Simulation summary

* Y₂MgCu₂ (Immm, #71): r2SCAN permittivity at 633 nm (ε1) -10, permittivity at 633 nm (ε2) 13
* Mg2Pt8As (P4/mmm): r2SCAN permittivity at 633 nm (ε1) -12, permittivity at 633 nm (ε2) 31
* Y₂AsO (R3̄m, #166): r2SCAN permittivity at 633 nm (ε1) 2.6, permittivity at 633 nm (ε2) 7.3
* LaPd₄CuSn₂ (R3̄m, #166): r2SCAN permittivity at 633 nm (ε1) -5.1, permittivity at 633 nm (ε2) 10
* Mg10Zn3In3 (P-62m): r2SCAN permittivity at 633 nm (ε1) -32, permittivity at 633 nm (ε2) 20
* Ta₃NiC (Cmcm, #63): r2SCAN permittivity at 633 nm (ε1) 0.40, permittivity at 633 nm (ε2) 24
* LaMg2Ir2 (I4/mmm): r2SCAN permittivity at 633 nm (ε1) 5.4, permittivity at 633 nm (ε2) 26
* hexagonal PdTe: r2SCAN permittivity at 633 nm (ε1) -16, permittivity at 633 nm (ε2) 14